First-principles data

The Nb_Hf defect in monoclinic HfO2 was studied in r2SCAN with HSE06 band edges (remark: a charge may not be stable; this method missed its lab check), where its lowest stable charge state equals -2 e.

The Si_i defect in trigonal YOF was studied in r2SCAN with HSE06 band edges (remark: a lower state may be missing; a further charge may be stable), where its lowest stable charge state equals -2 e.

Within r2SCAN+rVV10 with HSE06 band edges, the Sb_B defect in hexagonal BN is found to have a lowest stable charge state of -2 e.

The F_i defect in rhombohedral BaTiO3 (R3m, #160) was studied in HSE06 (remark: a lower state may be missing; a further charge may be stable; this method missed its lab check), where its lowest stable charge state equals -1 e.

The F_i defect in WO3 (P21/c, #14) was studied in HSE06 (remark: a lower state may be missing; this method missed its lab check), where its lowest stable charge state equals -1 e.

Within DD-RSH-CAM, the Pd_C defect in diamond (C) (remark: a charge may not be stable) is found to have a lowest stable charge state of -2 e.

Interstitial N in zinc-blende GaAs (F-43m) was studied in HSE06 (remark: a lower state may be missing; this method missed its lab check), where its lowest stable charge state equals -1 e.

Within HSE06, the Ti_Dy defect in bixbyite Dy2O3 (8a site, CN = 6 (O), d_avg = 2.28 Å) (remark: a charge may not be stable; this method missed its lab check) is found to have a lowest stable charge state of -1 e.

Ta on Y's site in YAG (Y3Al5O12) (Ia-3d) was studied in HSE06 (remark: the carriers may be the host's own; a charge may not be stable), where its lowest stable charge state equals -1 e.

Within DD-RSH-CAM, the P_Al defect in wurtzite AlN (remark: a charge may not be stable; a further charge may be stable) is found to have a lowest stable charge state of -4 e.

The C_O defect in ζ-Nb2O5 (occupying 8f with 2 Nb neighbours at an average 1.94 Å) was studied in r2SCAN with HSE06 band edges (remark: a lower state may be missing; a further charge may be stable), where its lowest stable charge state equals -2 e.

Within DD-RSH-CAM, the Cu_i defect in α-As2Se3 (remark: a lower state may be missing; this method missed its lab check) is found to have a lowest stable charge state of -1 e.